1. Ca3Ag2Zn (space group Cmmm), neutral Ag monovacancy, 24-atom host supercell: DFT-HSE06 density of states within about 0.4 eV of the Fermi level 0.623 states/eV per atom
2. TiIrSi (space group Pnma), Li-for-Ti substitution, on 1 of 8 sublattice sites: HSEsol density of states within about 0.4 eV of the Fermi level 0.425 states/eV per atom
3. SrIrZn2 (space group R-3m): MS-B86bl (remark: doubtful: it includes the strain energy of another functional's geometry) energy of formation -0.22 eV/atom
4. SrPdP (space group P213), (001) surface, 12.7 Å film: DFT-PBEsol work function 3.64 eV
5. Fe2IrAl3 (space group P4/mmm): DFT (LDA) density of states within about 0.2 eV of the Fermi level 0.695 states/eV per atom, spin polarisation near the Fermi level -59.96 %, largest spin moment on one atom 0.618 μB
6. Ba2Si (dibarium silicide) (space group P31m), Ga-for-Si substitution (3-fold site), on 1 of 9 sublattice sites: DFT-r2SCAN substitution energy 0.56 eV
7. LaScO3 (lanthanum scandate) (space group R-3): DFT-PBEsol elastic constant C44 46.57 GPa, Poisson's ratio (Hill average) 0.346, longitudinal speed of sound in a polycrystal 6.017 km/s, transverse speed of sound in a polycrystal 2.921 km/s, elastic Debye temperature 404.9 K
8. Nb6PtGa(100) (space group I4/mmm), film thickness 7.1 Å: DFT-PBEsol density of states within about 0.2 eV of the Fermi level 1.201 states/eV per atom
9. AuCu4 (space group Immm), (010) surface, 5.3 Å film: BEEF-vdW (remark: doubtful: it includes the strain energy of another functional's geometry) surface energy 1.26 J/m2; vs experiment: Cu0.8Au0.2 (alloy): mean surface energy 1.16 J/m² (1123 K)
10. YPd8Ga4 (space group C2/m), Sn-for-Ga substitution, on 1 of 8 sublattice sites: MACE-MPA-0 (machine-learned potential) substitution energy 0.69 eV
11. ScCoPdAl(110) (space group F-43m), film thickness 4.3 Å: mBEEF (remark: doubtful) work function 3.66 eV
12. As2Se3 (arsenic triselenide) (space group C2/m), Ti-for-As substitution (3-fold site), on 1 of 12 sublattice sites: DFT-HSE06 (remark: doubtful: it includes the strain energy of another functional's geometry) substitution energy -2.52 eV
13. TiSnSe4 (space group C2/m), freestanding sheet, 2L: HSE12 work function 6.17 eV
14. MoAl4(100) (space group I4/m), film thickness 13.1 Å: HISS work function 4.67 eV
15. Hf2AlB6 (space group P6/mmm): DFT-PBEsol density of states within about 0.2 eV of the Fermi level 0.141 states/eV per atom, shear modulus (Hill average) 193.8 GPa, Young's modulus (Hill average) 458.4 GPa, elastic constant C11 550.3 GPa, elastic constant C12 106.8 GPa, elastic constant C13 122.1 GPa
16. Ga3AsSb2 (space group Pmm2), neutral Li interstitial, 24-atom cell, from the pure elements: DFT-PBEsol (remark: doubtful) defect formation energy -0.30 eV
17. BaPd2Au4 (space group I4/mmm): PET-MAD-S 1.6 (machine-learned potential) elastic constant C44 21.18 GPa, Poisson's ratio (Hill average) 0.383, longitudinal speed of sound in a polycrystal 3.151 km/s, transverse speed of sound in a polycrystal 1.371 km/s, elastic Debye temperature 170.0 K
18. Hf4GeC2S (space group P-6m2), neutral Hf interstitial, 32-atom cell, from the pure elements: DFT-r2SCAN (remark: doubtful) defect formation energy 2.52 eV
19. La2Pd6B (space group P-3m1), neutral B interstitial, 27-atom cell, from the pure elements: DFT-HSE06 (remark: doubtful: it includes the strain energy of another functional's geometry) defect formation energy 1.53 eV
20. Hf4Zn2In5 (space group P2/m): DFT-HSE06 volume 20.6 Å³/atom
21. SrAuCuGe2 (space group I-4m2): DFT (LDA) (remark: doubtful: it includes the strain energy of another functional's geometry) energy of formation -0.46 eV/atom
22. AuCu5Zn2 (space group Pbam), neutral Zn monovacancy, 32-atom supercell, elemental reference states: DFT-r2SCAN defect formation energy 1.22 eV
23. Fe7Ni3 (space group C2/m): DFT-HSE06 net moment 2.24 μB/atom; vs experiment: Fe0.7Ni0.3 (alloy, fcc, Fm-3m): saturation moment per atom 1.16 μB (powder, 5 K, 5 μm single-crystal particles, magnetization curve extrapolation)
24. RuPd2Pt6 (space group Immm): DFT-r2SCAN (remark: doubtful: the cells may be in different spin or electronic states, so their differences needn't come from the stated change) mean distance to the nearest neighbour 2.732 Å, lattice constant a 3.922 Å, lattice constant b 8.278 Å, lattice constant c 8.342 Å, mean distance from Pt to its 12 nearest neighbours 2.772 Å, mean distance from Pd to its 12 nearest neighbours 2.781 Å